Computed values

formula; case; method; remark; result
a-SiO2 (4.1 OH/nm²); "reaction O-[C3H9Si]* + AlMe3 → O-AlMe2* + [C3H9Si]Me (AlMe3 = trimethylaluminium) at a full inhibitor layer of (dimethylamino)trimethylsilane (bound by SiMe3(NMe2) + H* → SiC3H9* + C2H7N; 2.8 per nm²), less one molecule per cell,, 1.45 nm² cell"; optB88-vdW//r²SCAN+rVV10; "not checked against measurements; one patch of a glass that a learned potential made; the slab has a lower form"; "ETS relative to the separated reactants 1.15 eV; activation energy Ea referenced to the adsorbed state 2.14 eV; energy change of reaction from isolated reactants to adsorbed products -1.31 eV; reaction energy from the separated reactants to the separated products -0.70 eV"
clean Cu(111); "reaction HfCl4 → HfCl3* + Cl* at a full inhibitor layer of 2,2,6,6-tetramethyl-3,5-heptanedione (enol) (bound by Hthd → C11H19O2* + ½ H2; 1.3 per nm²), less one molecule per cell,, 1.48 nm² cell"; optB88-vdW//r²SCAN+rVV10; not checked against measurements; "ETS relative to the separated reactants -1.03 eV; activation energy Ea referenced to the adsorbed state 0.15 eV; TS energy on the inhibited surface relative to that on the uninhibited surface, each at its best site -0.32 eV; energy change of reaction from isolated reactants to adsorbed products -1.11 eV"
a-HfO2 (6.7 OH/nm²); "reaction O-H* + Ru(EtCp)2 → O-Ru(EtCp)* + EtCpH (Ru(EtCp)2 = bis(ethylcyclopentadienyl)ruthenium) at a full inhibitor layer of (dimethylamino)trimethylsilane (bound by SiMe3(NMe2) + H* → SiC3H9* + C2H7N; 2.5 per nm²), 1.19 nm² cell"; r²SCAN+rVV10; "not checked against measurements; an unconfirmed saddle; one patch of a glass that a learned potential made"; "ETS relative to the separated reactants 2.22 eV; activation energy Ea referenced to the adsorbed state 3.11 eV; TS energy on the inhibited surface relative to that on the uninhibited surface, each at its best site 1.55 eV"
hydroxylated m-ZrO2(-111) surface (4.5 bridging OH/nm²); reaction O-H* + MoOF4 → O-MoOF3* + HF, 1.33 nm² cell; ωB97M-V//r²SCAN+rVV10; "r2SCAN+rVV10 missed its lab check on barriers; a lower path may exist"; ETS relative to the separated reactants -2.22 eV
clean Ru(0001); "reaction HfCp(NMe2)3 → C11H22HfN3* + H* (by C-H scission; HfCp(NMe2)3 = (cyclopentadienyl)tris(dimethylamido)hafnium) at a full inhibitor layer of thiophene (bound by thiophene → C4H4S*; 2.5 per nm²), 1.57 nm² cell"; rev-vdW-DF2//r²SCAN+rVV10; not checked against measurements; "ETS relative to the separated reactants -0.06 eV; activation energy Ea referenced to the adsorbed state 0.77 eV; TS energy on the inhibited surface relative to that on the uninhibited surface, each at its best site 2.27 eV; energy change of reaction from isolated reactants to adsorbed products -0.13 eV"
W native oxide, modeled as a-WO3 with 4.1 OH/nm²; "reaction O-H* + MoO2Cl2 → O-MoO2Cl* + HCl at a full inhibitor layer of acetic acid (bound by AcOH + OH* → C2H3O2* + H2O; 3.4 per nm²), less one molecule per cell,, 1.46 nm² cell"; rev-vdW-DF2//r²SCAN+rVV10; "not checked against measurements; one patch of a glass that a learned potential made"; "ETS relative to the separated reactants 0.24 eV; activation energy Ea referenced to the adsorbed state 0.89 eV; TS energy on the inhibited surface relative to that on the uninhibited surface, each at its best site 0.35 eV; energy change of reaction from isolated reactants to adsorbed products 0.01 eV"
bare TiN(100) surface; "reaction Hf(NMe2)4 → C8H23HfN4* + H* (by C-H scission, on the surface's metal atoms; Hf(NMe2)4 = tetrakis(dimethylamido)hafnium) at a full inhibitor layer of pyridine (bound by pyridine → C5H4N* + ½ H2; 4.5 per nm²), less one molecule per cell,, 1.78 nm² cell"; r²SCAN+rVV10; "not checked against measurements; a higher saddle may lie on the way"; "ETS relative to the separated reactants 1.66 eV; TS energy on the inhibited surface relative to that on the uninhibited surface, each at its best site 3.72 eV"
clean W(110); "reaction [C2H5O]* + Hf(NEtMe)4 → NEtMe* + [C2H5O]Hf(NEtMe)3 (Hf(NEtMe)4 = tetrakis(ethylmethylamido)hafnium) at a full inhibitor layer of ethanol (bound by EtOH → C2H5O* + ½ H2; 6.7 per nm²), less one molecule per cell,, 1.48 nm² cell"; rev-vdW-DF2//r²SCAN+rVV10; "not checked against measurements; an inhibitor lifts off the surface, over an unknown barrier; from a constrained structure, not a true saddle; the reference layer relaxed to a lower form"; "ETS relative to the separated reactants 2.79 eV; activation energy Ea referenced to the adsorbed state 3.51 eV"